DFT results

r2SCAN gives zinc selenide (F-43m, #216) (under uniaxial tension along [110], all other stress components relaxed) a separation of the zinc–selenium neighbours most extended by the load at 12.5% applied tensile strain of 2.560 Å, a separation of the zinc–selenium neighbours most extended by the load at 15% applied tensile strain of 2.587 Å, a separation of the zinc–selenium neighbours most extended by the load at 17.5% applied tensile strain of 2.615 Å, a separation of the zinc–selenium neighbours most extended by the load at 20% applied tensile strain of 2.644 Å, a separation of the zinc–selenium neighbours most extended by the load at 22.5% applied tensile strain of 2.673 Å and a separation of the zinc–selenium neighbours most extended by the load at 25% applied tensile strain of 2.704 Å.